PBE gives δ-AlH3O3 a longest center-to-vertex distance in the H coordination polyhedron of 1.002 angstrom. PBE predicts that V2H (C2/m) (-1.5% biaxial strain in the (001) plane) has a longest center-to-vertex distance in the H coordination polyhedron of 1.799 angstrom and a lattice strain perpendicular to the (001) planes of 1.603 %. PBEsol gives HTaV (Cm) (-1% biaxial strain in the (001) plane) a longest center-to-vertex distance in the H coordination polyhedron of 1.930 angstrom and a lattice strain perpendicular to the (001) planes of 1.399 %. PBEsol gives Li6S2HI (C2) (-1.5% biaxial strain in the (001) plane) a longest center-to-vertex distance in the H coordination polyhedron of 1.838 angstrom and a lattice strain perpendicular to the (001) planes of 1.571 %. PBEsol predicts that EuH2 (Pnma) (+1.5% biaxial strain in the (001) plane) has a longest center-to-vertex distance in the H coordination polyhedron of 2.918 angstrom and a lattice strain perpendicular to the (001) planes of -1.019 %. r2SCAN+D3(BJ) predicts that H2O4Te (P2_12_12_1) (-0.75% biaxial strain in the (001) plane) has a longest center-to-vertex distance in the H coordination polyhedron of 1.006 angstrom and a lattice strain perpendicular to the (001) planes of 0.760 %. PBEsol predicts that HMoTi (Amm2) (-2.4% biaxial strain in the (001) plane) has a longest center-to-vertex distance in the H coordination polyhedron of 1.817 angstrom and a lattice strain perpendicular to the (001) planes of 1.983 %. PBEsol gives H2Li2O5Se (P2_1) (-0.8% uniaxial strain along [001]) a longest center-to-vertex distance in the H coordination polyhedron of 0.995 angstrom and a mean lateral strain ε_lat of 0.222 %.